r²SCAN predicts that TiN (P63/mmc) has a calculated energy band gap of 0.0 eV. Experiment gives TiN (phase not stated) a band gap of 0 eV (metallic, no gap).

HSE gives WMgF₆ (R-3) a calculated energy band gap of 2.1 eV.